Computed values

Compound	Symmetry	System	Functional	Remark	E_f (close antisite pair) [eV]
B6Sb	R-3m	B and Sb on each other's sites, charge: 0	r²SCAN	-	3.36
C8N8Ni2W	I4/mcm, No. 140	single Ni ↔ W site swap, charge: 0	r²SCAN	-	3.24
TiNb2O7 (titanium niobate)	Cm, No. 8	single Nb ↔ Ti site swap, charge: 0	r²SCAN	Another defect let the crystal relax to a form that is 3 meV per atom lower, so the crystal is unstable at 0 K, and these numbers are for the undistorted form	-0.80
Mo2SSe3	P-6m2, No. 187	single S ↔ Se site swap, charge: 0	r²SCAN+rVV10	-	-0.13
Ga7InSb8	F-43m, No. 216	single Ga ↔ In site swap, charge: 0	r²SCAN+rVV10	-	-0.18
GaMg2Pt5	Pbam, No. 55	single Ga ↔ Mg site swap, charge: 0	r²SCAN	-	0.89
N4TiZr3	R-3m, No. 166	single Ti ↔ Zr site swap, charge: 0	r²SCAN	-	0.14
Cu2HgIn2S5	Cm, No. 8	single Cu ↔ Hg site swap, charge: 0	r²SCAN	-	0.07
BaCrS2	P4/nmm, No. 129	single Ba ↔ Cr site swap, charge: 0	r²SCAN	ends as another defect, in which an exchanged atom lies far from the site that it was given	4.23
AlB2-type chromium diboride	P6/mmm, No. 191	single B ↔ Cr site swap, charge: 0	r²SCAN	-	6.39
MnNiP	P-62m, No. 189	single Mn ↔ Ni site swap, charge: 0	r²SCAN	-	0.98
SSb3Sc5	P63/mcm, No. 193	single Sb ↔ Sc site swap, charge: 0	r²SCAN	-	4.61
B2Co2Y	I4/mmm, No. 139	single B ↔ Co site swap, charge: 0	r²SCAN	-	3.56
orthorhombic beryllium silicon nitride	Pna21, No. 33	single Be ↔ Si site swap, charge: 0	r²SCAN	-	1.82
AlFe6Si	P4/mmm, No. 123	single Al ↔ Si site swap, charge: 0	r²SCAN	-	0.05
L12 Rh3V	-	single Rh ↔ V site swap, charge: 0	r²SCAN	-	1.68
CaTi4O8	P-1	Ca and Ti on each other's sites, charge: 0	r²SCAN+U	-	1.83
MoO6Y3	R-3, No. 148	single Mo ↔ Y site swap, charge: 0	r²SCAN+U	-	0.91
MgO3V	Cmcm, No. 63	single Mg ↔ V site swap, charge: 0	r²SCAN+U	-	3.73
Ga2SiTe	I-42d	Si and Te on each other's sites, charge: 0	r²SCAN+rVV10	-	0.66
NbO12Y6	R-3, No. 148	single Nb ↔ Y site swap, charge: 0	r²SCAN	-	1.01
SrN2 (strontium pernitride)	I4/mmm, No. 139	single N ↔ Sr site swap, charge: 0	r²SCAN	ends as another defect, in which an exchanged atom lies far from the site that it was given	7.30
CuO4PTl	C2/c, No. 15	single Cu ↔ Tl site swap, charge: 0	r²SCAN	ends as another defect, in which an exchanged atom lies far from the site that it was given	2.54
beta-trigermanium tetranitride	-	single Ge ↔ N site swap, charge: 0	r²SCAN	ends as another defect, in which an exchanged atom lies far from the site that it was given	7.18